Mn4WIn3 intermetallic [P4/mmm] (on the lattice of Ti4WIn3) was studied in DFT-PBEsol, where its electronic DOS in a window of about ±0.2 eV centered on the Fermi energy equals 0.886 states/eV per atom, its degree of spin polarisation around EF equals -48.08 % and its maximum atom-resolved spin moment equals 3.396 μB.
Sc2PtGa intermetallic [P4/mmm] was studied in WC, where its atomic volume equals 17.8 Å3/atom.